Computed values

RPBE gives NiMgGe (Pnma, No. 62) (remark: not checked against measurements) a (ρ₀λ)_a, constant mean free path of 21.1 ×10⁻¹⁶ Ω m², a b-axis ρ₀λ figure of merit in the constant-mean-free-path approximation of 10.3 ×10⁻¹⁶ Ω m², a ρλ along the c axis at constant λ of 15.7 ×10⁻¹⁶ Ω m² and an orientation-averaged ρ₀λ figure of merit in the constant-mean-free-path approximation of 14.5 ×10⁻¹⁶ Ω m². LAK predicts that ZrBi2 (Pnnm) (r2SCAN structure, axes c < a < b) (remark: without dispersion, so weakly bound layers or chains may lie too far apart) has a (ρ₀λ)_a, constant mean free path of 136 ×10⁻¹⁶ Ω m², a b-axis ρ₀λ figure of merit in the constant-mean-free-path approximation of 60.8 ×10⁻¹⁶ Ω m², a ρλ along the c axis at constant λ of 76.5 ×10⁻¹⁶ Ω m² and a resistivity-mean free path product ρλ in the constant-λ approximation (from the orientationally averaged conductivity) of 81.3 ×10⁻¹⁶ Ω m². DFT (r2SCAN) predicts that ScGe2 (Cmcm, No. 63) (remark: not checked against measurements) has a (ρ₀λ)_a, constant mean free path of 12.9 ×10⁻¹⁶ Ω m², a b-axis ρ₀λ figure of merit in the constant-mean-free-path approximation of 19.4 ×10⁻¹⁶ Ω m², a ρλ along the c axis at constant λ of 9.56 ×10⁻¹⁶ Ω m² and an orientation-averaged ρ₀λ figure of merit in the constant-mean-free-path approximation of 12.9 ×10⁻¹⁶ Ω m². DFT (r2SCAN) gives beta-brass (CuZn) (Pm-3m) (remark: not checked against measurements) a ρ₀ × λ, isotropic constant electron mean free path of 7.13 ×10⁻¹⁶ Ω m². LAK gives GaNi2Lu6 (Immm, No. 71) (r2SCAN structure, axes a < b < c) a (ρ₀λ)_a, constant mean free path of 22.7 ×10⁻¹⁶ Ω m², a b-axis ρ₀λ figure of merit in the constant-mean-free-path approximation of 37.7 ×10⁻¹⁶ Ω m², a ρλ along the c axis at constant λ of 50.9 ×10⁻¹⁶ Ω m² and a resistivity-mean free path product ρλ in the constant-λ approximation (from the orientationally averaged conductivity) of 33.3 ×10⁻¹⁶ Ω m². hybrid DFT (HSE06) predicts that AgYSi (P-62m, No. 189) (r2SCAN structure) has a (ρ₀λ)_a, constant mean free path of 191 ×10⁻¹⁶ Ω m², a ρλ along the c axis at constant λ of 65.5 ×10⁻¹⁶ Ω m² and a resistivity-mean free path product ρλ in the constant-λ approximation (from the orientationally averaged conductivity) of 117 ×10⁻¹⁶ Ω m². hybrid DFT (HSE06) gives Au2Y (I4/mmm, No. 139) (remark: not checked against measurements) a (ρ₀λ)_a, constant mean free path of 17.5 ×10⁻¹⁶ Ω m², a ρλ along the c axis at constant λ of 15.1 ×10⁻¹⁶ Ω m² and an orientation-averaged ρ₀λ figure of merit in the constant-mean-free-path approximation of 16.6 ×10⁻¹⁶ Ω m². r2SCAN + spin-orbit coupling predicts that GaPtZr (P-62c, No. 190) (r2SCAN structure) has a (ρ₀λ)_a, constant mean free path of 114 ×10⁻¹⁶ Ω m², a ρλ along the c axis at constant λ of 25.9 ×10⁻¹⁶ Ω m² and a resistivity-mean free path product ρλ in the constant-λ approximation (from the orientationally averaged conductivity) of 53.4 ×10⁻¹⁶ Ω m². DFT (PBEsol) predicts that CoWB (Pnma, No. 62) (r2SCAN structure, axes b < a < c) has a (ρ₀λ)_a, constant mean free path of 48.9 ×10⁻¹⁶ Ω m², a b-axis ρ₀λ figure of merit in the constant-mean-free-path approximation of 27.3 ×10⁻¹⁶ Ω m², a ρλ along the c axis at constant λ of 48.4 ×10⁻¹⁶ Ω m² and a resistivity-mean free path product ρλ in the constant-λ approximation (from the orientationally averaged conductivity) of 38.6 ×10⁻¹⁶ Ω m². DFT (PBEsol) gives Y11Ni4In9 (Cmmm) (r2SCAN structure, axes c < a < b) a (ρ₀λ)_a, constant mean free path of 44.7 ×10⁻¹⁶ Ω m², a b-axis ρ₀λ figure of merit in the constant-mean-free-path approximation of 53.6 ×10⁻¹⁶ Ω m², a ρλ along the c axis at constant λ of 15.2 ×10⁻¹⁶ Ω m² and a resistivity-mean free path product ρλ in the constant-λ approximation (from the orientationally averaged conductivity) of 28.1 ×10⁻¹⁶ Ω m². DFT (PBEsol) gives LaRuSi (P4/nmm) (r2SCAN structure) a (ρ₀λ)_a, constant mean free path of 17.7 ×10⁻¹⁶ Ω m², a ρλ along the c axis at constant λ of 12.3 ×10⁻¹⁶ Ω m² and a resistivity-mean free path product ρλ in the constant-λ approximation (from the orientationally averaged conductivity) of 15.4 ×10⁻¹⁶ Ω m². TASK gives Hf2PbC (P63/mmc) (remark: not checked against measurements) a (ρ₀λ)_a, constant mean free path of 9.73 ×10⁻¹⁶ Ω m², a ρλ along the c axis at constant λ of 42.4 ×10⁻¹⁶ Ω m² and an orientation-averaged ρ₀λ figure of merit in the constant-mean-free-path approximation of 13.1 ×10⁻¹⁶ Ω m². r2SCAN + spin-orbit coupling gives PtLi2 (P6/mmm, No. 191) (remark: not checked against measurements; the phonons aren't converged; the lattice has imaginary phonons at 295 K in one or more functionals) a (ρ₀λ)_a, constant mean free path of 30.1 ×10⁻¹⁶ Ω m², a ρλ along the c axis at constant λ of 6.67 ×10⁻¹⁶ Ω m² and an orientation-averaged ρ₀λ figure of merit in the constant-mean-free-path approximation of 13.9 ×10⁻¹⁶ Ω m². DFT (PBEsol) gives PdScGe (P-62m, No. 189) (r2SCAN structure) a (ρ₀λ)_a, constant mean free path of 18.5 ×10⁻¹⁶ Ω m², a ρλ along the c axis at constant λ of 10.4 ×10⁻¹⁶ Ω m² and a resistivity-mean free path product ρλ in the constant-λ approximation (from the orientationally averaged conductivity) of 14.6 ×10⁻¹⁶ Ω m². hybrid DFT (HSE06) gives Hf3As2 (Pnma, No. 62) (r2SCAN structure, axes b < c < a) a (ρ₀λ)_a, constant mean free path of 37.0 ×10⁻¹⁶ Ω m², a b-axis ρ₀λ figure of merit in the constant-mean-free-path approximation of 34.7 ×10⁻¹⁶ Ω m², a ρλ along the c axis at constant λ of 30.0 ×10⁻¹⁶ Ω m² and a resistivity-mean free path product ρλ in the constant-λ approximation (from the orientationally averaged conductivity) of 33.6 ×10⁻¹⁶ Ω m². hybrid DFT (HSE06) predicts that L12 NbZn3 (Pm-3m) (r2SCAN structure) has a ρ₀ × λ, isotropic constant electron mean free path of 14.9 ×10⁻¹⁶ Ω m².